1. Cl-doped 2H-WS2 (P63/mmc) with 2.08% of S sites substituted (7.7×10²⁰ cm⁻³), bulk layered crystal, periodic array of neutral dopants, at the undoped r2SCAN+rVV10 lattice, no spin-orbit coupling: r2SCAN on r2SCAN+rVV10 geometries (remark: not checked against measurements) calculated band gap of the undoped host 1.149 eV
2. GaN (hexagonal, P63mc) with 2.78% Zn occupancy on the Ga site (1.2×10²¹ cm⁻³), periodic array of neutral dopants, at the undoped r2SCAN lattice, no spin-orbit coupling: HSE06 on r2SCAN geometries (remark: not checked against measurements) calculated band gap of the undoped host 3.199 eV
3. In2O3:Zr (Ia-3, [Zr] = 9.5×10²⁰ cm⁻³, 3.12% of In sites), periodic array of neutral dopants, site beside 6 O, at the undoped r2SCAN lattice, site symmetry 2, no spin-orbit coupling: HSE06 on r2SCAN geometries (remark: not checked against measurements) calculated band gap of the undoped host 2.587 eV
4. Ge-substituted InAs (F-43m, 1.56% Ge occupancy on the In site, 2.8×10²⁰ cm⁻³), periodic array of neutral dopants, at the undoped r2SCAN+rVV10 lattice, no spin-orbit coupling: TASK on r2SCAN geometries (remark: not checked against measurements) calculated band gap of the undoped host 0.674 eV
5. 4H-SiC (P63mc) with a substitutional Ge concentration of 1.0×10²¹/cm³ (2.08% of C lattice sites), periodic array of neutral dopants, site beside 4 Si (quasi-cubic), at the undoped r2SCAN lattice, site symmetry 3m, no spin-orbit coupling: HSE06 on r2SCAN geometries (remark: not checked against measurements) calculated band gap of the undoped host 3.136 eV
6. InP (F-43m) with 6.25% of the In atoms replaced by Cd (1.2×10²¹ cm⁻³), periodic array of neutral dopants, at the undoped r2SCAN+rVV10 lattice, no spin-orbit coupling: r2SCAN (remark: not checked against measurements) calculated band gap of the undoped host 1.076 eV
7. Bi-substituted InAs (F-43m, 3.12% Bi occupancy on the As site, 5.6×10²⁰ cm⁻³), periodic array of neutral dopants, at the undoped r2SCAN+rVV10 lattice, no spin-orbit coupling: LAK on r2SCAN geometries (remark: not checked against measurements) calculated band gap of the undoped host 0.588 eV, calculated gap between the doped cell's filled and empty bands (at the sampled k-points) 0.526 eV
8. 4H-SiC (P63mc) with a substitutional As concentration of 1.0×10²¹/cm³ (2.08% of Si lattice sites), periodic array of neutral dopants, site beside 4 C (quasi-cubic), at the undoped r2SCAN lattice, site symmetry 3m, no spin-orbit coupling: HSE06 on r2SCAN geometries (remark: not checked against measurements) calculated band gap of the undoped host 3.136 eV
9. Mg-substituted InAs (F-43m, 3.7% Mg occupancy on the In site, 6.6×10²⁰ cm⁻³), periodic array of neutral dopants, at the undoped r2SCAN+rVV10 lattice, no spin-orbit coupling: TASK on r2SCAN geometries (remark: not checked against measurements) calculated band gap of the undoped host 0.654 eV
10. SnO2 (P42/mnm) doped on the O site at an atomic ratio F/(F+O) of 2.08% (1.1×10²¹ cm⁻³), periodic array of neutral dopants, at the undoped r2SCAN lattice, no spin-orbit coupling: TASK on r2SCAN geometries (remark: not checked against measurements) calculated band gap of the undoped host 2.653 eV
11. Al-doped InGaZnO4 (R3m, 25% of Zn sites substituted, 3.1×10²¹ cm⁻³), crystal with Ga and Zn in separate layers, periodic array of neutral dopants, at the undoped r2SCAN lattice, no spin-orbit coupling: TASK on r2SCAN geometries (remark: not checked against measurements) calculated band gap of the undoped host 2.669 eV
12. InGaZnO4 (R3m) with W on 25% of the In sites (3.1×10²¹ cm⁻³), crystal with Ga and Zn in separate layers, periodic array of neutral dopants, at the undoped r2SCAN lattice, no spin-orbit coupling: LAK on r2SCAN geometries (remark: not checked against measurements) calculated band gap of the undoped host 1.981 eV
13. Ge-substituted GaAs (F-43m, 3.12% Ge occupancy on the Ga site, 6.9×10²⁰ cm⁻³), periodic array of neutral dopants, at the undoped r2SCAN lattice, no spin-orbit coupling: HSE06 on r2SCAN geometries (remark: not checked against measurements) calculated band gap of the undoped host 1.304 eV
14. SnO2 (P42/mnm) doped on the Sn site at an atomic ratio Zr/(Zr+Sn) of 6.25% (1.7×10²¹ cm⁻³), periodic array of neutral dopants, at the undoped r2SCAN lattice, no spin-orbit coupling: LAK on r2SCAN geometries (remark: not checked against measurements) calculated band gap of the undoped host 2.191 eV, calculated gap between the doped cell's filled and empty bands (at the sampled k-points) 2.462 eV
15. tantalum-doped 2H-WS2 (P63/mmc) at a doping concentration of 2.3×10²¹ cm⁻³ (12.5% of W sites), bulk layered crystal, periodic array of neutral dopants, at the undoped r2SCAN+rVV10 lattice, no spin-orbit coupling: TASK on r2SCAN+rVV10 geometries (remark: not checked against measurements) calculated band gap of the undoped host 1.374 eV